First-principles data

Q: What does DFT-r2SCAN give for Sb-site H in GaSb (gallium antimonide) (charge -2, H relaxed off the site, like an interstitial beside a vacancy)?
A: The closest H···Ga contact distance among Ga atoms adjacent to H or to its site before relaxation is 1.69 angstrom, the interatomic distance from H to its 2nd nearest Ga among the neighbours of H and of its original site is 1.73 angstrom, the H–Sb distance for the 2 nearest Sb atoms among the neighbors of H and of its initial site is 3.37 angstrom and the H–Ga distance (3rd to 4th nearest Ga among the neighbors of H and of its initial site) is 3.44 angstrom.